With r2SCAN+rVV10, we obtain for CrB31N32 (Imm2) a mean atomic volume of 9.0 A^3/atom. Calculations on Ba$_2$NbO$_4$ (I4/mmm, #139) with r²SCAN yield a mean atomic volume of 16.1 A^3/atom. Calculations on La$_4$ScN$_4$ (I4/m, #87) with r²SCAN yield an elastic shear modulus of 52 GPa and a Young's modulus of 129 GPa. Calculations on Mg$_{17}$Zn$_9$RuO$_{27}$ (R3m, #160) with r²SCAN yield a density of 4.98 g/cc, an E$_{compound}$ − E$_{competing}$ phases of 62 meV/atom and a cohesive energy of 4.71 eV/atom. Calculations on Ti6AlSb (Pm-3) with GGA-PBEsol yield an E$_f$ of -0.32 eV/atom. Experimentally, CaSnO3 (Pnma) has a density of 5.572 g/cm³ (perovskite type, X-ray cell volume). With r²SCAN, we obtain for CaSnO$_3$ (Pnma, #62) a density of 5.55 g/cc, an E$_{compound}$ − E$_{competing}$ phases of -23 meV/atom and a cohesive energy of 5.25 eV/atom. Calculations on Na3CuO2 (Ibam) with HSE yield a calculated band-gap energy of 2.53 eV. With r²SCAN, we obtain for ordered Zr$_{1.5}$Ti$_{0.5}$Cu (Fd$\bar{3}$m, #227) a density of 6.86 g/cc, an E$_{compound}$ − E$_{competing}$ phases of 43 meV/atom, a cohesive energy of 5.01 eV/atom and a total density of states (TDOS) at E$_F$ of 0.81 per eV per atom. With r2SCAN+rVV10, we obtain for BiNiSe (P2$_1$3, #198) a density of 9.72 g/cc, an E$_{compound}$ − E$_{competing}$ phases of -1 meV/atom, a cohesive energy of 3.66 eV/atom and a total density of states (TDOS) at E$_F$ of 0.49 per eV per atom. With r2SCAN (on a learned potential's structures, which DFT didn't relax again where its forces were small, with any size correction from that potential's own relaxations), we obtain for In$_2$(CN$_2$)$_3$ (R$\bar{3}$c, #167) a copper interstitial migration energy along the most favorable pathway of 1.213 eV. Calculations on the (100) surface of CaCr4C4 (I4/m) with r²SCAN yield a surface energy per unit area of 1.82 J m⁻². With HSE, we obtain for Sr$_2$SiO$_4$ (Pnma, #62) a calculated E$_g$^dir of 5.28 eV and a calculated band gap including spin-orbit coupling of 5.20 eV. With HSE, we obtain for In2Se2S (I41md) a calculated band-gap energy of 2.35 eV. Calculations on Sr$_2$CaWO$_6$ (P2$_1$/c, #14) with r2SCAN+rVV10 yield a density of 5.99 g/cc, an E$_{compound}$ − E$_{competing}$ phases of -42 meV/atom and a cohesive energy of 6.27 eV/atom. With r2SCAN+rVV10, we obtain for ordered Hf$_{0.875}$Zr$_{0.125}$O$_2$ (P$\bar{1}$, #2) a density of 9.65 g/cc, an E$_{compound}$ − E$_{competing}$ phases of 0 meV/atom and a cohesive energy of 7.95 eV/atom. With r2SCAN+D4, we obtain for NdTe$_5$ (Pnma, #62) a mean atomic volume of 35.4 A^3/atom.